DFT results

We ran r2SCAN meta-GGA on Sn3Ge8Si (Pmm2, orthorhombic) and found that its lattice constant a is 4.139 Å, its lattice constant b is 4.166 Å and its lattice constant c is 17.75 Å. We ran r2SCAN meta-GGA on sulfur on the carbon site (SC) in Y3SnC (R-3m, rhombohedral) (1 of 7 replaced) and found that its lattice constant a is 6.960 Å, its lattice constant c is 8.524 Å, its mean distance from the doped site to its 6 nearest neighbours is 2.598 Å and its change in volume per atom is 2.168 %. We ran r2SCAN meta-GGA on fluorine on the oxygen site (FO) in Zn2BiSbO6 (R-3, rhombohedral) (1 of 18 replaced) and found that its lattice constant a is 5.359 Å, its lattice constant c is 16.18 Å and its change in volume per atom is 2.259 %. When zinc on the rhodium site (ZnRh) in MnRhCoGe (F-43m, cubic) (1 of 8 replaced) is calculated with DFT (PBEsol), the lattice constant a is 5.846 Å, the mean distance from the doped site to its 8 nearest neighbours is 2.520 Å and the change in volume per atom is -0.075 %.